crystal, method, remark, result
single NO molecule on a free-standing h-BN monolayer with a pore formed by removing one six-membered ring and passivating each of the 6 edge atoms with one H, transition-state theory on rev-vdW-DF2 on r²SCAN+rVV10 geometries, "not checked against measurements; the molecule can also react with the sheet; rough, by a factor of ten or more; no tunnelling", log10 of the permeation rate per pore in s⁻¹ from the gas at 1 bar and 25 °C -13.8; log10 of the permeation rate per pore in s⁻¹ from the gas at 1 bar and 400 °C -3.1
one Xe atom on substrate-free graphene with a hexagonal six-vacancy cluster and O_C substitutions at its 6 rim sites, transition-state theory on RPBE-D3(0) on r²SCAN+rVV10 geometries, "not checked against measurements; rough, by a factor of ten or more; no tunnelling", log10 of the permeation rate per pore in s⁻¹ from the gas at 1 bar and 25 °C -26.1; log10 of the permeation rate per pore in s⁻¹ from the gas at 1 bar and 400 °C -8.4
one sulfur atom on defect-free free-standing hexagonal bilayer SiO2, transition-state theory on RPBE-D3(0) on r²SCAN+rVV10 geometries, "not checked against measurements; the atom probably desorbs more easily than it passes; rough, by a factor of ten or more; no tunnelling", log_10[k(25 °C)/s⁻¹] for crossing the sheet-penetration barrier from the site where it lands -5.8; log_10[k(400 °C)/s⁻¹] for crossing the sheet-penetration barrier from the site where it lands 3.5
one Ne atom on free-standing monolayer 1H-MoS2 with one S vacancy in the upper face, transition-state theory on rev-vdW-DF2 on r²SCAN+rVV10 geometries, "not checked against measurements; rough, by a factor of ten or more; no tunnelling", log10 of the permeation rate per pore in s⁻¹ from the gas at 1 bar and 25 °C -132.3; log10 of the permeation rate per pore in s⁻¹ from the gas at 1 bar and 400 °C -55.3
"one Ne atom on free-standing monolayer 1H-WS2 with two S vacancies, one in each face and as close as they can be", transition-state theory on rev-vdW-DF2 on r²SCAN+rVV10 geometries, "not checked against measurements; bonds of the sheet break open; new bonds form within the sheet; rough, by a factor of ten or more; no tunnelling", log10 of the permeation rate per pore in s⁻¹ from the gas at 1 bar and 25 °C -108.3; log10 of the permeation rate per pore in s⁻¹ from the gas at 1 bar and 400 °C -44.4
one Ar atom on free-standing monolayer h-BN with a four-atom hole (one N and its three neighbours) whose 6 rim atoms are replaced by O, transition-state theory on HSE06-D3(BJ) on r²SCAN+rVV10 geometries, "not checked against measurements; rough, by a factor of ten or more; no tunnelling", log10 of the permeation rate per pore in s⁻¹ from the gas at 1 bar and 25 °C -17.9; log10 of the permeation rate per pore in s⁻¹ from the gas at 1 bar and 400 °C -4.6
"free-standing graphene sheet with a six-atom vacancy (one ring), N substituted at its 6 edge sites and one O2 molecule on top", transition-state theory on HSE06-D3(BJ) on r²SCAN+rVV10 geometries, "not checked against measurements; rough, by a factor of ten or more; no tunnelling", log10 of the permeation rate per pore in s⁻¹ from the gas at 1 bar and 25 °C 1.7; log10 of the permeation rate per pore in s⁻¹ from the gas at 1 bar and 400 °C 3.7
one S atom on substrate-free graphene with a hexagonal six-vacancy cluster and O_C substitutions at its 6 rim sites, transition-state theory on RPBE-D3(0) on r²SCAN+rVV10 geometries, "not checked against measurements; assumes that the spin changes freely; rough, by a factor of ten or more; no tunnelling", log_10[k(25 °C)/s⁻¹] for crossing the sheet-penetration barrier from the site where it lands -19.5; log_10[k(400 °C)/s⁻¹] for crossing the sheet-penetration barrier from the site where it lands -1.2
one He atom on free-standing graphene with a divacancy whose 4 rim atoms are replaced by O, transition-state theory on r²SCAN+rVV10, "not checked against measurements; rough, by a factor of ten or more; no tunnelling", log10 of the permeation rate per pore in s⁻¹ from the gas at 1 bar and 25 °C -16.2; base-10 logarithm of the per-pore translocation prefactor in s⁻¹ from the gas phase at 1 bar and 25 °C 5.7; log10 of the permeation rate per pore in s⁻¹ from the gas at 1 bar and 400 °C -3.5; base-10 logarithm of the per-pore translocation prefactor in s⁻¹ from the gas phase at 1 bar and 400 °C 6.2
one He atom on free-standing monolayer h-BN with a four-atom hole (one N and its three neighbours) whose 6 rim atoms are replaced by O, transition-state theory on r²SCAN+rVV10, "not checked against measurements; rough, by a factor of ten or more; no tunnelling", log10 of the permeation rate per pore in s⁻¹ from the gas at 1 bar and 25 °C 5.5; base-10 logarithm of the per-pore translocation prefactor in s⁻¹ from the gas phase at 1 bar and 25 °C 7.0; log10 of the permeation rate per pore in s⁻¹ from the gas at 1 bar and 400 °C 6.5; base-10 logarithm of the per-pore translocation prefactor in s⁻¹ from the gas phase at 1 bar and 400 °C 7.2
one Ar atom on free-standing monolayer 1H-MoS2 with one Mo vacancy, transition-state theory on HSE06-D3(BJ) on r²SCAN+rVV10 geometries, "not checked against measurements; a lower site may be missing; rough, by a factor of ten or more; no tunnelling", log10 of the permeation rate per pore in s⁻¹ from the gas at 1 bar and 25 °C -57.2; log10 of the permeation rate per pore in s⁻¹ from the gas at 1 bar and 400 °C -21.9
one CH4 molecule on free-standing pristine hexagonal bilayer SiO2, transition-state theory on RPBE-D3(0) on r²SCAN+rVV10 geometries, "not checked against measurements; rough, by a factor of ten or more; no tunnelling", log10 of the permeation rate per pore in s⁻¹ from the gas at 1 bar and 25 °C -32.3; log10 of the permeation rate per pore in s⁻¹ from the gas at 1 bar and 400 °C -11.4